Calculations on gaseous CoOCl (name: chlorooxocobalt) with PBE0-D3(BJ)//ωB97X-D3(BJ) (remark: not checked against measurements) yield a vertical electron affinity of 2.67 eV, an adiabatic electron affinity of 2.69 eV and an anion vertical detachment energy of 2.78 eV. Calculations on a Ru atom (in C8H8O2Ru; bonded to 6 C, and to 3 Cu of the surface) of reacted tricarbonyl(1,3-cyclohexadiene)ruthenium (split into C8H8O2Ru (on Cu) and CO (on Cu)) on clean Cu(111) surface (coverage 1.14 per nm²) with r²SCAN ΔSCF on r²SCAN+rVV10 geometries (remark: its lab check passed, but had no case like this; its calibration, in a metal, may not carry over; other products may be lower; less sure for a transition metal in a compound) yield a core-level Ru 3d5/2 binding energy (from the Fermi level, calibrated to one measured line) of 280.50 eV. With HSE06 on r²SCAN geometries, we obtain for a Ga atom (bonded to 4 O at 1.80 to 1.91 Å) in InGaZnO₄ in a low-density amorphous state at 4.75 g/cm³ (defect-free, quenched sample 2) (remark: such values missed their lab check; a learned potential made the glass) a quadrupole coupling C_Q of ⁷¹Ga of -20.9 MHz. Calculations on the etch step (*N)2GeF2 + HF(g) + H2O(g) → (*N)GeF3···*NH + H2O(g) (HF adding across the Ge-N back bond, with H2O as the proton's relay; once the site has reacted with 1 HF; Ge in place of the reacting Si atom; the site also has a dative bond to *NH2) on β-Si3N4(0001) with 6.0 NH2 and 6.0 NH per nm² (1.50 nm² cell) with r²SCAN+rVV10 yield a length of the new Ge-F bond in the product of 1.88 Å and a length of the new N-H bond in the product of 1.03 Å.